Calculated properties

full-Heusler ScPd2Sn, r²SCAN geometry
functional: r2SCAN
mean Fermi velocity: 5.84 ×10⁵ m/s

amorphous SiO2 surface bearing 4.1 OH groups per nm², reaction C6H15OSi* + H* → C6H16OSi at a full inhibitor layer of butyl(dimethylamino)dimethylsilane (bound by SiMe2(nBu)(NMe2) + H* → SiC6H15* + C2H7N; 2.1 per nm²), A = 1.45 nm² per cell
functional: transition-state theory on r2SCAN+rVV10
remark: this method missed its lab check on layers' densities and losses; a higher saddle may lie on the way; an unconfirmed saddle; one patch of a glass that a learned potential made; the saddle covers only part of the step; the slab has a lower form; with estimated vibrations
log10 of the net rate per site in s⁻¹, ignoring competing reactions (150 °C): -14.3
log10 of the net rate per site in s⁻¹, ignoring competing reactions (250 °C): -7.8
log10 of the net rate per site in s⁻¹, ignoring competing reactions (350 °C): -3.7
log10 of the net rate per site in s⁻¹, ignoring competing reactions (450 °C): -1.1

Al2O3/4H-SiC(0001) stack, C atom (bonded to 1 O at 1.46 Å and 3 Si at 1.88 to 1.90 Å; 1.0 Å into the 4H-SiC from the interface at the C face (000-1) of 4H-SiC) in a stack
functional: HSE06
remark: one small model of the interface
intrinsic-atomic-orbital (IAO) charge of C (ground state): -0.57 e

the reaction CH3C(CH2)O* → CH2C(CH2)O* + H* on Ru(10-15)
functional: rev-vdW-DF2
remark: this method missed its lab check
activation barrier from the adsorbed reactant: 0.43 eV

cubic Cu (space group No. 225), substitutional Be
functional: LAK + defect scattering theory
residual resistivity in the dilute limit: 0.621 μΩ cm per at.%

pristine p(2×2)-reconstructed Si(100) with buckled dimers, surface Si atom (bonded to 3 Si, and to O of the adsorbate; 0.4 Å below the adsorbate-free surface's top heavy atom) beside intact adsorbed CF3COOH, adsorbed at an areal density of 0.85/nm²
functional: PBEsol ΔSCF on r2SCAN+rVV10 geometries
remark: at best metastable, as a reacted form is lower
core-level Si 2p3/2 binding energy (from the vacuum level of the adsorbate-free surface, calibrated to one measured line): 104.81 eV
core-level Si 2p3/2 binding-energy shift (relative to the substrate's own line): 0.47 eV

zincblende GaP (space group No. 216), complex formed by a Ga-site vacancy and a P-site vacancy, charge +2, spin 1, about Cs symmetry, nucleus: Ga with 4 P at 2.35 to 2.37 Å, 2.35 Å from the atom with the most spin
functional: DD-PBE0 on HSE06 geometries
net spin on the atom (in its Voronoi cell): 0.007 electrons

gaseous AlClBr2, name: dibromochloroaluminium
functional: r2SCAN-D4//ωB97X-D3(BJ)
remark: this method's mean absolute error is over its lab check's limit
vertical ionization energy: 10.43 eV

Si–O bond breaking mediated by two HF in the SiO2 model compound Si(OH)2F-OSi(OH)3 in water, explicit solvation by 3 extra waters, 1 molar etchant in preassociated form, associative channel, distinct from the lowest channel identified
functional: ωB97M-V/C-PCM//B3LYP-D4
remark: this method missed its lab check
Gibbs energy barrier at 25 °C (largest rise from the reactants or any minimum reached first): 55.4 kJ/mol

ZrCl4 on the hydroxylated (-111) facet of monoclinic-phase HfO2 bearing both terminal (2.3 nm⁻²) and bridging (2.3 nm⁻²) OH, coverage 0.76 per nm², reacted: split into ZrCl3 (on Hf and O) and Cl (on Hf), 1 Zr-Cl bond opened
functional: RPBE-D3//r2SCAN+rVV10
remark: not checked against measurements; other products may be lower
reactive adsorption energy from the gas (negative if exothermic): -2.18 eV

ZnO (P63mc) with Hf on 2.08% of the Zn sites (8.8×10²⁰ cm⁻³), periodic array of neutral dopants, at the undoped r2SCAN lattice, no spin-orbit coupling
functional: HSE06 on r2SCAN geometries
remark: not checked against measurements
Fermi level above the conduction band edge (undoped host with as many electrons in jellium): 1.507 eV

organosilica glass (SiCOH) with Si:CH3 = 3:2 (model composition Si27C18O45H54), reaction Si-CH3 + H2S → Si-SH + CH4 of one molecule with one Si-CH3 bond, before reaction, with the molecule sitting by one 1.83 Å bond taken as typical, where the attacked silicon bonds to 3 O and 1 C and the departing carbon to 3 H and 1 Si, making angles of 109°, 110° and 113° with the bond
functional: r2SCAN+rVV10
remark: the glass is a bond-switching model
distance from the attacked Si to the leaving C: 1.83 Å
distance from the attacked Si to the molecule's S: 3.84 Å
distance from the molecule's S to the transferred H: 1.34 Å
distance from the leaving C to the transferred H: 4.04 Å

hexagonal GaN, complex formed by a Ga-site vacancy and a N-site vacancy, overall spin moment 2 μB when the defect charge is +2, 1 μB when it is +1
functional: HISS
remark: this method missed its lab check
transition level above valence band (+2/+1): 1.23 eV
transition level below conduction band (+2/+1): 2.82 eV

bcc Mo Σ13(510)[001] symmetric tilt GB with O solute, solute in interstitial positions, 1.32 per nm² of boundary area
functional: PBEsol + Landauer transport
remark: the same calculation in r2SCAN missed its lab check on pure metals' clean boundaries; may not be converged
specific resistance added to the clean boundary's: 0.117 fΩ m²
specific resistance: 0.677 fΩ m²
mean electron reflection probability: 46.2 %
Landauer conductance per area: 0.6832 ×10¹⁵ S/m²

the gas-phase reaction SnMe3F → SnMe2F + Me
functional: a collision-limit estimate on ωB97M(2)//PBE0-D3(BJ)
remark: not checked against measurements
log10 of an upper bound on the high-pressure rate constant in s⁻¹ (200 °C): -14.2
log10 of an upper bound on the high-pressure rate constant in s⁻¹ (300 °C): -8.5
log10 of an upper bound on the high-pressure rate constant in s⁻¹ (400 °C): -4.4

aqueous-phase [Ge(C2H4NO2)2(OH)2], octahedral, singlet, ligand bound by 2 amine N and 2 carboxyl O; ligand, in any protonation state: glycinate
functional: B3LYP-D4/C-PCM with no outer waters
shortest bond length from Ge to the ligand's carboxyl O: 1.969 Å
longest bond length from Ge to the ligand's carboxyl O: 1.983 Å
bond length from Ge to the ligand's amine N: 2.037 Å
bond length from Ge to hydroxide: 1.833 Å